DFT results

Calculations on a freestanding sheet of WMoTe4 (in-plane εxx = εyy = +0.5%) with PET-OMAD-S (machine-learned potential) yield a total energy per atom referenced to zero strain of 0.556 meV/atom and a mean in-plane 2D stress (positive = tensile) of 0.493 N/m. With r2SCAN, we obtain for trigonal Ga5BAs6 [P3m1, trigonal] an elastic tensor component C33 of 175.2 GPa, an elastic tensor component C44 of 46.74 GPa, a polycrystalline Poisson's ratio ν (Hill average) of 0.235, an empirical-model Hv of 7.623 GPa, a longitudinal wave speed cL in a polycrystal of 5.264 km/s and a S-wave velocity of the polycrystalline material of 3.098 km/s. Calculations on trigonal zinc silicon nitride [P3m1, trigonal] (under 5 GPa pressure) with LDA yield a computed direct band gap of 1.240 eV. Calculations on cubic TaNiAl2 [Fm-3m, cubic] with PBE yield a ρ of 8.265 g/cm³, an average nearest-neighbor distance of 2.676 angstrom, a lattice parameter a of 6.179 angstrom and a mean distance between the tantalum site and the 8 closest atoms of 2.676 angstrom.